Q: What does DFT (PBEsol) give for cesium rubidium bismuth fluoride (CsRb2BiF6) [#146]?
A: The density is 4.45 g/cm3.

Q: What does DFT (r2SCAN) give for thallium molybdenum selenide (TlMo6Se8) [#148]?
A: The density is 7.02 g/cm3, the E_compound − E_competing phases is 44 meV/atom, the cohesive energy of the solid is 4.34 eV atom⁻¹ and the density of states at the Fermi level is 0.59 per eV per atom.

Q: What does DFT (r2SCAN) give for Na2CdCl4 [I-42d]?
A: The density is 2.78 g/cm3, the E_compound − E_competing phases is 38 meV/atom and the cohesive energy of the solid is 2.96 eV atom⁻¹.

Q: What does DFT (PBE) give for TaMnCo2As2 [Pmn21]?
A: The density is 10.26 g/cm3, the cohesive energy of the solid is 4.98 eV atom⁻¹ and the density of states at the Fermi level is 0.52 per eV per atom.

Q: What does DFT (PBE) give for double perovskite Ba2MnMoO6 [#225]?
A: The density is 6.22 g/cm3, the E_compound − E_competing phases is 32 meV/atom and the cohesive energy of the solid is 5.62 eV atom⁻¹.

Experimentally, CaCO3 (R-3c) has a density of 2.71 g/cm³ (calcite, 298 K).
Task: estimate the optB86b-vdW result for calcite CaCO3 [R-3c].
Answer: density 2.72 g/cm3 and E_compound − E_competing phases -203 meV/atom

Q: What does DFT (r2SCAN) give for rubidium sodium palladium hydride (Rb4Na2Pd3H6) [#12]?
A: The density is 3.81 g/cm3, the E_compound − E_competing phases is 30 meV/atom and the cohesive energy of the solid is 2.37 eV atom⁻¹.

Task: estimate the DFT (r2SCAN) result for LiBC [#187].
Answer: density 2.15 g/cm3, cohesive energy of the solid 5.56 eV atom⁻¹ and density of states at the Fermi level 0.04 per eV per atom

Q: What does r2SCAN+U give for cesium iron fluoride (CsFeF4) [#88]?
A: The density is 3.59 g/cm3 and the E_compound − E_competing phases is 106 meV/atom.

Task: estimate the r2SCAN+rVV10 result for AgBaGdTe3 [Cmcm].
Answer: density 6.71 g/cm3 and cohesive energy of the solid 4.35 eV atom⁻¹

Q: What does DFT (r2SCAN) give for CsRu(PO4)2 [#164]?
A: The density is 3.50 g/cm3 and the cohesive energy of the solid is 4.99 eV atom⁻¹.

Q: What does r2SCAN+U give for chromium ruthenium chloride (CrRuCl6) [#146]?
A: The density is 3.21 g/cm3 and the E_compound − E_competing phases is 6 meV/atom.

Q: What does r2SCAN+U give for BaPbLaFeO6 [Pc]?
A: The density is 7.56 g/cm3 and the E_compound − E_competing phases is 53 meV/atom.

Q: What does DFT (r2SCAN) give for CeCo3P2 [Pmm2]?
A: The density is 7.59 g/cm3, the cohesive energy of the solid is 4.95 eV atom⁻¹ and the density of states at the Fermi level is 0.49 per eV per atom.

Q: What does DFT (r2SCAN) give for cesium tin arsenide (Cs2SnAs2) [#72]?
A: The density is 4.38 g/cm3, the E_compound − E_competing phases is -62 meV/atom and the cohesive energy of the solid is 2.66 eV atom⁻¹.

In the lab, Bi2O3 (P21/c) shows a cohesive energy of 1735.6 kJ/mol (298 K, enthalpy of atomisation at 298.15 K). In the lab, Bi2O3 (α (bismite), P21/c) shows a density of 9.371 g/cm³ (298 K, X-ray density).
Q: What does r2SCAN+rVV10 give for bismuth oxide (Bi2O3) [#167]?
A: The density is 9.77 g/cm3, the E_compound − E_competing phases is 38 meV/atom and the cohesive energy of the solid is 4.00 eV atom⁻¹.